Computed values

When YSiTe3 in P21/m is calculated with r2SCAN+rVV10, the G is 9 GPa and the Young's modulus of elasticity is 24 GPa. We ran r2SCAN meta-GGA on Ca5Pt2Sb in I4/mcm and found that its ΔEf is -0.97 eV/atom. We ran r2SCAN+U on ZrV3O9 in P-1 and found that its volume is 14.5 Å^3/atom. When BaPdGe2 in Cmcm is calculated with r2SCAN meta-GGA, the theoretical density is 6.85 g/cm3, the E_hull (compound itself excluded from the hull) is 39 meV/atom, the energy of cohesion is 4.12 eV/atom and the total density of states (TDOS) at EF is 0.57 per eV per atom. When interstitial F in In4SnSe4 in Pa-3 is calculated with r2SCAN, against HSE06's band edges, the donor ionisation energy (EC − ED) is 0.16 eV, the acceptor level position above Ev is 1.46 eV and the trap depth of the deepest defect level, relative to the nearest band edge is 0.16 eV. We ran r2SCAN+rVV10 on Bi2O2(SO3) in P1 and found that its G is 36 GPa and its Young's modulus of elasticity is 89 GPa. We ran r2SCAN+U ΔSCF, scaled to measurement on orthorhombic BaBr2 in Pnma and found that its est. first 4f-to-5d transition energy of Ce(III) in absorption is 3.95 eV. We ran r2SCAN+U on Hf2GeO6 in C2/m and found that its G is 115 GPa and its Young's modulus of elasticity is 295 GPa. We ran r2SCAN meta-GGA on the (103) facet of Mg7Au2In in I4/mmm and found that its WF is 3.47 eV. When the (10-14) facet of ZrTaC2 in R-3m is calculated with DFT-LDA, the WF is 3.82 eV. We ran r2SCAN meta-GGA on the (11-1) facet of wolframite-type magnesium molybdate in P2/c and found that its specific surface energy is 0.75 J m⁻². When a neutral Cu vacancy (VCu) in CuZn2GaTe4 in I-42m (Cu-rich) is calculated with r2SCAN+rVV10, the formation energy E_f is 0.37 eV.